Simulation summary

| crystal | system | functional | remark | result |
|---|---|---|---|---|
| Ga dangling bond with two As and one O back-bond near the Al₂O₃/Ga-terminated GaAs(001) interface | 0.8 Å into the GaAs from interface 1, the upper cation-terminated (001) face of GaAs against Al2O3, total charge 0, reaction: Ga• + H2O → Ga-OH + H | HSE06 | one path at one site in one model; the released atom ends up bonded, not free; an end point may not be fully relaxed; more than one step, with one saddle converged; not checked against measurements | forward energy barrier 0.76 eV |
| bare Ir(111) | C atom (in C10H8Ru; bonded to 2 C and Ru, and to Ir of the surface; one of 2 alike) of reacted RuCp2 (split into C10H8Ru (on Ir) and 2 × H (on Ir)), coverage 0.98 per nm² | r2SCAN ΔSCF on r2SCAN+rVV10 geometries | not checked against measurements; other products may be lower | C 1s core-level shift relative to C bonded to H, 2 C and Ru in gas-phase RuCp2 (adsorbate-free surface's work function added) -0.24 eV; initial-state part of the C 1s shift (relative to C bonded to H, 2 C and Ru in gaseous RuCp2, after adding the adsorbate-free surface's work function) 2.49 eV; final-state (screening) part of the C 1s shift (relative to C bonded to H, 2 C and Ru in gaseous RuCp2, after adding the adsorbate-free surface's work function) -2.73 eV |
| gaseous FeCl | name: iron monochloride | r2SCAN-D4//ωB97X-D3(BJ) | the quartet is spin-contaminated, so the true gap may differ much; a ground state's spin is unsure | electronic energy of the quartet relative to the sextet 0.13 eV |
| amorphous HfO₂ with 6.7 OH/nm² | tetrakis(dimethylamido)hafnium adsorbed on a full inhibitor layer of methanethiol (bound by MeSH + OH* → CH3S* + H2O; 3.3 per nm²), less one molecule per cell,, 1.19 nm² cell | rev-vdW-DF2//r2SCAN+rVV10 | not checked against measurements; one patch of a glass that a learned potential made | molecular adsorption energy, E(surface + molecule) − E(surface) − E(molecule) -1.10 eV |
| gas-phase dissociative ionization e⁻ + MoMe5 → MoMe4 + CH3⁺ + 2 e⁻ | - | r2SCAN-D4//ωB97X-D3(BJ) | not checked against measurements | thermochemical onset at 0 K 11.30 eV |
| reaction (Cp)* → cyclo[CCHCHCHCH]* + H* on Si-terminated MnP-type RhSi(011) (axes b < a < c) | - | harmonic transition-state theory on rev-vdW-DF2 | this method missed its lab check on barriers; the barrier may be too low, as DFT didn't follow the whole path | log₁₀ of the forward rate constant k_f (s⁻¹) at 200 °C 1.5; log₁₀ of the forward rate constant k_f (s⁻¹) at 300 °C 3.4; log₁₀ of the forward rate constant k_f (s⁻¹) at 400 °C 4.8; log10 of the reverse rate constant in s⁻¹ at 300 °C, per site at unit coverages 5.6 |
| amorphous SiO₂ with 4.1 OH/nm² | reaction Ru(acac)2(CO)2 → Ru(acac)2(CO)* + CO (Ru(acac)2(CO)2 = bis(acetylacetonato)dicarbonylruthenium), 1.45 nm² cell, gas at 10 Pa | transition-state theory on ωB97M-V//r2SCAN+rVV10 | r2SCAN+rVV10 missed its lab check on sticking probabilities; one patch of a glass that a learned potential made; the slab has a lower form; with estimated vibrations | log10 of the surface reaction rate constant relative to the adsorbed state, k in s⁻¹, T = 250 °C -3.7 |
| wz-CoO(0001) with 5.7 bridging OH nm⁻², as a model of the native oxide on cobalt | reaction [C5H7O2]* + Ru(tmm)(CO)3 → [C5H7O2]Ru(tmm)(CO)2* + CO (Ru(tmm)(CO)3 = tricarbonyl(trimethylenemethane)ruthenium) at a full inhibitor layer of acetylacetone (enol) (bound by Hacac + OH* → C5H7O2* + H2O; 2.8 per nm²), less one molecule per cell,, 1.40 nm² cell | r2SCAN+rVV10 | not checked against measurements; a higher saddle may lie on the way | apparent activation energy relative to the separated reactants 2.10 eV; activation barrier relative to the adsorbed state 2.80 eV |